{"compound": "orthorhombic TlNa4I5", "space_group": "#71", "method": "PBEsol", "remark": "without LO-TO splitting", "highest phonon wavenumber at q = 0 (without LO–TO splitting) [cm-1]": 156}
{"compound": "cubic AlCo2Mo", "space_group": "#225", "method": "PBEsol", "remark": "without LO-TO splitting", "highest phonon wavenumber at q = 0 (without LO–TO splitting) [cm-1]": 331}
{"compound": "rhombohedral ZrScPSe", "space_group": "#160", "method": "PBEsol", "remark": "without LO-TO splitting", "highest phonon wavenumber at q = 0 (without LO–TO splitting) [cm-1]": 386}
{"compound": "rhombohedral InCdAsS", "space_group": "#160", "method": "PBEsol", "remark": "without LO-TO splitting", "highest phonon wavenumber at q = 0 (without LO–TO splitting) [cm-1]": 270}
{"compound": "tetragonal BaNa2SiSe4", "space_group": "#121", "method": "PBEsol", "remark": "without LO-TO splitting", "highest phonon wavenumber at q = 0 (without LO–TO splitting) [cm-1]": 402}
{"compound": "monoclinic IrTe5", "space_group": "#12", "method": "PET-OMat-S (machine-learned potential)", "remark": "without LO-TO splitting", "highest phonon wavenumber at q = 0 (without LO–TO splitting) [cm-1]": 156}
{"compound": "monoclinic NbTa10", "space_group": "#12", "method": "PBEsol", "remark": "without LO-TO splitting", "highest phonon wavenumber at q = 0 (without LO–TO splitting) [cm-1]": 186}
{"compound": "HfTiAg2", "space_group": "P4mm", "method": "PBEsol", "remark": "without LO-TO splitting", "highest phonon wavenumber at q = 0 (without LO–TO splitting) [cm-1]": 249}
{"compound": "CaMg2S3", "space_group": "P-3m1", "method": "PBEsol", "remark": "without LO-TO splitting", "highest phonon wavenumber at q = 0 (without LO–TO splitting) [cm-1]": 365}
{"compound": "tetragonal Co4NbTi5", "space_group": "#123", "method": "PET-OMat-S (machine-learned potential)", "remark": "without LO-TO splitting", "highest phonon wavenumber at q = 0 (without LO–TO splitting) [cm-1]": 311}
{"compound": "tetragonal Pd2Si (palladium silicide)", "space_group": "#129", "method": "SevenNet-l3i5 (machine-learned potential)", "remark": "without LO-TO splitting", "highest phonon wavenumber at q = 0 (without LO–TO splitting) [cm-1]": 432}
{"compound": "AgSbGa2S5", "space_group": "P3m1", "method": "PET-OMat-S+D3(BJ) (machine-learned potential)", "remark": "without LO-TO splitting", "highest phonon wavenumber at q = 0 (without LO–TO splitting) [cm-1]": 409}